Calculated properties

Compound  Symmetry  System  Theory  Remark  Result  lab value
Ba2SnTiO6  Fm-3m  neutral O self-interstitial, cell size N_atoms = 30  PBE0  -  calculated largest energy gap near the Fermi level 4.898 eV; calculated highest occupied to lowest unoccupied eigenvalue gap 4.898 eV  -
WSe2  -  neutral W vacancy in a sheet, 36-atom cell  HSE06  doubtful: a hybrid seldom loses a moment, so this one has probably kept a false state from its start  calculated largest energy gap near the Fermi level 1.007 eV; calculated highest occupied to lowest unoccupied eigenvalue gap 0.612 eV; M_tot per cell 0.000 μB; maximum site-projected spin moment 0.000 μB  -
boron subphosphide  R-3m  Pb dopant on a P site, 1/4 substitution  PW91  -  calculated largest energy gap near the Fermi level 1.573 eV; calculated highest occupied to lowest unoccupied eigenvalue gap 0.000 eV  undoped B6P (rhombohedral, R-3m): band gap 3.4 eV (298 K, indirect)
In4Al2As5Sb  Cm  neutral vacant As site (site 4 of 5), cell size N_atoms = 36  HSE06  -  calculated largest energy gap near the Fermi level 0.663 eV; calculated highest occupied to lowest unoccupied eigenvalue gap 0.000 eV; maximum site-projected spin moment 0.048 μB  -